| Crystal | Symmetry | Theory | Electron effective mass m* [m_0] |
|---|---|---|---|
| KNa2P3O9 | P-1 | r2SCAN meta-GGA | 0.53 |
| Ba₃EuBr₄F₄ | P4mm, #99 | r²SCAN+rVV10 | 0.55 |
| Li₂Tl₂NpTe₄ | C2/m, #12 | r²SCAN+rVV10 | 3.90 |
| YCuHfS₄ | Imma, #74 | r2SCAN meta-GGA | 0.27 |
| Bi₂ZnO₄ | C2/m, #12 | r2SCAN meta-GGA | 0.53 |
| TlPSeS₂ | Immm, #71 | r²SCAN+rVV10 | 0.76 |
| CsCu₂Br₂Cl | Cmcm, #63 | r²SCAN+rVV10 | 0.39 |
| ThBrF₃ | Pnma, #62 | r2SCAN meta-GGA | 5.80 |
| TlLa₃O₆ | Cmc2₁, #36 | r2SCAN meta-GGA | 0.74 |
| Ba2CaWN4 | Pbca | r2SCAN meta-GGA | 1.20 |
| Pb₂Mn(BO₃)₂ | C2/m, #12 | r²SCAN+U | 0.51 |
| Li₂MgZrO₄ | I4̄m2, #119 | r2SCAN meta-GGA | 0.65 |
| C₉H₁₆N₂O₇S | P2₁, #4 | r²SCAN+rVV10 | 9.40 |
| Na₄Au₂BiAs | Amm2, #38 | r2SCAN meta-GGA | 0.20 |
| Rb2TmYTe4 | P2/m | r²SCAN+rVV10 | 0.52 |
| BeC₄O₄·4H₂O | Cmcm, #63 | r²SCAN+rVV10 | 1.80 |
| BeCoI₄ | I4̄, #82 | r²SCAN+U+rVV10 | 12.00 |
| SrSiF6 | R-3 | r2SCAN meta-GGA | 0.56 |
| TaNb₃Se₈ | Pm, #6 | r²SCAN+rVV10 | 3.10 |
| CsPbPdF₆ | Imma, #74 | r2SCAN meta-GGA | 2.30 |
| Ba₂CdZnO₂Te₂ | P3m1, #156 | r²SCAN+rVV10 | 0.22 |
| RaThSb₂ | R3̄m, #166 | r²SCAN+rVV10 | 0.27 |
| NaTiF5 | C2/c | r2SCAN meta-GGA | 6.10 |
| Fr₂WI₆ | Fm3̄m, #225 | r²SCAN+U+rVV10 | 4.80 |